crystal & symmetry & case & theory & remark & result \\
\hline
MgSeO$_{4}$ & Pnma, orthorhombic & point defect Dy$_{\mathrm{Mg}}$ & r2SCAN with HSE06 band edges & - & N$_{unpaired}$ (excluding 4f, q = +1) 0.00; N$_{unpaired}$ (excluding 4f, q = 0) 1; N$_{unpaired}$ (excluding 4f, q = -1) 0.00 \\
Li$_{6}$HoB$_{3}$O$_{9}$ & P2$_{1}$/c, monoclinic & point defect Ho$_{\mathrm{Li}}$, Wyckoff 4e, x = 0.43, y = 0.0, z = 0.32 & r2SCAN with HSE06 band edges & further charges may be stable & N$_{unpaired}$ (excluding 4f, q = +2) 0.00; N$_{unpaired}$ (excluding 4f, q = +1) 1; N$_{unpaired}$ (excluding 4f, q = 0) 0.00; N$_{unpaired}$ (excluding 4f, q = -2) 0.00 \\
K$_{2}$TeO$_{3}$ & P-3, trigonal & point defect Nd$_{\mathrm{Te}}$ & r2SCAN with HSE06 band edges & further charges may be stable & N$_{unpaired}$ (excluding 4f, q = +1) 0.00; N$_{unpaired}$ (excluding 4f, q = 0) 1; N$_{unpaired}$ (excluding 4f, q = -1) 0.00 \\
Al$_{7}$GaN$_{8}$ & Cm, monoclinic & point defect Er$_{\mathrm{Ga}}$ & r2SCAN with HSE06 band edges & - & N$_{unpaired}$ (excluding 4f, q = +1) 1; N$_{unpaired}$ (excluding 4f, q = 0) 0.00 \\
CuBi$_{2}$KS$_{4}$ & Cmc2$_{1}$, orthorhombic & point defect Tb$_{\mathrm{Bi}}$, Wyckoff site 4a, x = 0, y = 0.35, z = 0.21 & r2SCAN with HSE06 band edges & - & N$_{unpaired}$ (excluding 4f, q = +1) 1; N$_{unpaired}$ (excluding 4f, q = 0) 0.00 \\
ErPO4 & I41/amd & Mn on Er's site & r2SCAN with HSE06 band edges & - & N$_{unpaired}$ (excluding 4f, q = +1) 3; N$_{unpaired}$ (excluding 4f, q = 0) 4; N$_{unpaired}$ (excluding 4f, q = -1) 5; N$_{unpaired}$ (excluding 4f, q = -3) 5; N$_{unpaired}$ (excluding 4f, q = -4) 4 \\
Zn2Si2SbAs3 & C2 & Tb on Zn's site & r2SCAN with HSE06 band edges & - & N$_{unpaired}$ (excluding 4f, q = +1) 0.00; N$_{unpaired}$ (excluding 4f, q = 0) 1; N$_{unpaired}$ (excluding 4f, q = -1) 0.00 \\
ScSr$_{3}$P$_{3}$ & P2$_{1}$/c, monoclinic & point defect Tb$_{\mathrm{Sr}}$, Wyckoff 4e, x = 0.31, y = 0.74, z = 0.79 & r2SCAN+rVV10 with HSE06 band edges & further charges may be stable & N$_{unpaired}$ (excluding 4f, q = +1) 0.00; N$_{unpaired}$ (excluding 4f, q = 0) 1 \\